First-principles data

HgCu2NaCl6 in C2/c | r2SCAN+U+rVV10 | nearest-neighbour Cu–Cl distance 2.25 Å | nearest-neighbour Hg–Cl distance 2.45 Å | nearest-neighbour Na–Cl distance 2.69 Å
Zn12Au6Ba in R-3m | r²SCAN | E_f -0.27 eV/atom
NiSc in Pnma | r²SCAN | bare conduction-electron plasma energy Ep 3.76 eV | minimum unscreened plasma energy over polarizations 2.91 eV | lowest plasmon energy ħω_pl 14.17 eV | localised surface plasmon Q factor (−ε1/ε2) for 633 nm light 0.26 | solar absorptance at zero transmittance 40 % | light transmittance τv of a 10 nm layer 27 %
Eu2CuS2O12H4 in P2_1/c | r²SCAN | bulk modulus B0 66 GPa
YMg9Pd3 in C2/m | r²SCAN | ⟨q_Bader⟩(Y) 1.42 e | ⟨q_Bader⟩(Mg) 1.16 e | ⟨q_Bader⟩(Pd) -3.96 e
loellingite iron diarsenide | r²SCAN | ⟨q_Bader⟩(Fe) 0.30 e | ⟨q_Bader⟩(As) -0.15 e
AuSr in Pnma | r²SCAN | L* 76 | a* coordinate in CIELAB color space 11 | b* 16 | C* 20
GaNa3K6Sb4 in P6_3/mmc | HSE06 | calculated min. direct gap 1.44 eV | calculated band-gap energy (incl. SOC) 1.32 eV | calculated minimum vertical band gap in the presence of SOC 1.32 eV
CrSrKO4 in Pnma | r2SCAN+U | effective mass of holes in the b direction 2.3 mₑ | c-axis hole mass mh,c 4.1 mₑ | hole mass along the a-axis 8.0 mₑ
ZnRu2Nb in P4/mmm | r²SCAN | average interband dielectric loss factor ε″ over the 800–2500 nm band 24
La3Co3Sn in P63/m | r²SCAN | Sn 5s electron count per atom (filled states) 1.5 | centre of gravity of the occupied Sn 5s states with respect to the Fermi energy -6.91 eV | Sn 5p electron count per atom (filled states) 2.9 | centre of gravity of the occupied Sn 5p states with respect to the Fermi energy -1.58 eV
VKOF3 in C2/m | r2SCAN+U | Vzz(V) -4.88 ×10²¹ V/m² | vanadium electric field gradient (EFG) asymmetry parameter 0.20 | absolute value of eQV_zz/h at the vanadium nucleus 6.14 MHz | highest nuclear quadrupole resonance frequency of vanadium 1.31 MHz | Vzz(O) -2.24 ×10²¹ V/m² | oxygen electric field gradient (EFG) asymmetry parameter 0.68
ScY3La4Te8 in R-3m | r2SCAN+rVV10 | mean atomic volume 30.8 Å3/atom
Mg2UO10P2 in C2/m | HSE06 | calculated min. direct gap 3.88 eV | calculated band-gap energy (incl. SOC) 3.68 eV | calculated minimum vertical band gap in the presence of SOC 3.69 eV
Y3ONSe2 in C2/m | r²SCAN | ⟨q_Bader⟩(Y) 2.04 e | ⟨q_Bader⟩(O) -1.44 e | ⟨q_Bader⟩(N) -1.86 e | ⟨q_Bader⟩(Se) -1.40 e
NaFePO4F in Pbcn | r2SCAN+U | Vzz(Na) 0.80 ×10²¹ V/m² | sodium electric field gradient (EFG) asymmetry parameter 0.97 | absolute value of eQV_zz/h at the sodium nucleus 2.00 MHz | highest nuclear quadrupole resonance frequency of sodium 1.15 MHz | Vzz(Fe) 2.35 ×10²¹ V/m² | iron electric field gradient (EFG) asymmetry parameter 0.56
In2K2Sb2O in C2/m | r2SCAN+rVV10 shifted to the HSE06 gap | calculated absorption onset energy minus bandgap 0.42 eV | direct optical absorption onset E_onset at 10 μm⁻¹ 2.18 eV | direct contribution to the absorption coefficient at 589 nm 6.9 per μm | limiting efficiency of a 0.5-micrometre-thick solar cell based on the direct absorption spectrum 23.5 %
TlNpVO6 in C2, 237Np Mössbauer spectrum | r²SCAN | Np isomer shift relative to NpAl2 -46 mm/s
SrSiTeO6 in P312 | r²SCAN | band gap pressure coefficient 46.9 meV/GPa | calculated derivative of the band gap with respect to ln V -5.27 eV | calculated logarithmic volume derivative of the minimum direct bandgap -5.75 eV | bulk modulus (K) 112 GPa
AgYO3 in Pbcm | r²SCAN | electron effective mass m* 2.50 mₑ
AmCl4 in P-1 | r2SCAN+rVV10 | energy above the hull (EAH) 60 meV per atom | cohesive energy Ec 3.48 eV/atom | theoretical density 4.55 g cm⁻³ | heat of formation with spin-orbit effects included -1.925 eV/atom
Al2IrTa3C in Fd-3m | r²SCAN | plasma frequency ωp 2.61 eV | r.m.s. Fermi speed 3.40 ×10⁵ m/s | λ × ρ0 27.0 ×10⁻¹⁶ Ω m²
AuCs2I4 in P4/mmm | r2SCAN+rVV10 | electron effective mass m* 1.10 mₑ
Ba2AlGe in Amm2 | r²SCAN | reflectivity (450 nm) 44 % | reflectivity (550 nm) 40 % | reflectivity (633 nm) 40 % | reflectivity (650 nm) 40 %
Zn2Ba2Ge in C2/m | r²SCAN | rigidity modulus 17.8 GPa | E 44.6 GPa | ν 0.25 | theoretical density 5.12 g cm⁻³ | bulk modulus (K) 29.4 GPa | universal anisotropy factor AU 0.29
Pt3Zr7 in P6_3mc | r²SCAN | Re εr at 633 nm wavelength -3.7 | ε2 at 633 nm 22
Na2CeSbSe4 in P2/m | r2SCAN+rVV10 | E_f -1.33 eV/atom
ZrTi2Pt9 in P4/mmm | r²SCAN | Zr 4d electron count per atom (filled states) 2.9 | centre of gravity of the occupied Zr 4d states with respect to the Fermi energy -4.36 eV | Ti 3d electron count per atom (filled states) 2.7 | centre of gravity of the occupied Ti 3d states with respect to the Fermi energy -3.57 eV | Pt 5d electron count per atom (filled states) 9.0 | centre of gravity of the occupied Pt 5d states with respect to the Fermi energy -4.19 eV
C5H2N4 in Pca2_1 | r2SCAN+rVV10 | density-of-states mass of conduction electrons 7.8 mₑ | effective density of states for electrons at T = 300 K 5.5e+20 cm⁻³ | energy of the next conduction band above the lowest one 0.00 eV | effective hole mass 3.4 mₑ | density of states effective mass of holes 3.6 mₑ | effective DOS Nv (T = 300 K) 1.7e+20 cm⁻³
Ir5ZnAl4 in P4/mmm | r²SCAN | calculated band gap 0.00 eV
U2ReSi3 in P63/mmc | r²SCAN | L* 78 | a* coordinate in CIELAB color space 0.00 | b* 2 | C* 2
CuPdLaGe2 in P4/nmm | r²SCAN | ε2^inter(0.5 eV) 58 | ε2^inter(0.75 eV) 31 | ε2^inter(1 eV) 24 | ε2^inter(1.25 eV) 16 | ε2^inter(1.5 eV) 13 | ε2^inter(2 eV) 14